Formula & Symmetry & Theory & Result \\
\hline
Ta2V3Ge & R-3m, no. 166 & DFT (r2SCAN) & unscreened free-carrier plasma energy ħω_p 3.27 eV; smallest principal value of unscreened ħω_p 3.21 eV; lowest bulk plasmon energy 20.54 eV; solar absorptance at zero transmittance 39 %; visible transmittance T_vis at a film thickness of 10 nm 16 %; spectral width of the hyperbolic regime 0.00 eV \\
Rb2VCl4F2 & C2/m & hybrid DFT (HSE06) & magnitude of the largest V magnetic moment within atomic spheres 0.75 μB \\
C8H24Cl4N2Pb & Cmc21 & r2SCAN+rVV10 shifted to the HSE06 gap & refractive index along the a axis at 589 nm 1.70; b-axis refractive index at 589 nm 1.74; index of refraction along c at a wavelength of 589 nm 1.74 \\
CdZn2Cl6 & C2/c, no. 15 & r2SCAN+rVV10 & atomic volume 26.1 Å³ per atom \\
Hf3Fe4Al & P4/mmm, no. 123 & DFT (r2SCAN) & elastic tensor component C11 267 GPa; elastic tensor component C12 108 GPa; elastic tensor component C13 76.1 GPa; elastic tensor component C33 318 GPa; elastic tensor component C44 58.4 GPa; elastic tensor component C66 89.4 GPa \\
Ba3Sr2Au2 & C2/m, no. 12 & DFT (r2SCAN) & net spin magnetisation including spin-orbit coupling 0.34 μB per formula unit \\
C9H27Si3Sn & R32, no. 155 & r2SCAN+rVV10 & centroid of the occupied C 2p PDOS (E_VBM = 0) -4.31 eV; number of electrons in occupied 1s states per H atom 0.6; centroid of the occupied H 1s PDOS (E_VBM = 0) -4.70 eV \\
CoPuF6 & R-3, no. 148 & r2SCAN+U & ΔEf -3.25 eV per atom \\